First-principles data

Q: What does r2SCAN, static, by perturbation theory give for Lu₂(CN₂)₃ (R32, no. 155)?
A: The maximum co-polarised NLO coefficient d in the static limit is 3.60 pm/V and the powder-averaged static SHG coefficient is 2.481 pm/V.

Q: What does r2SCAN, static, by perturbation theory give for BaSrSm₄O₈ (Pmc2₁, no. 26)?
A: The maximum co-polarised NLO coefficient d in the static limit is 0.10 pm/V and the powder-averaged static SHG coefficient is 0.06 pm/V.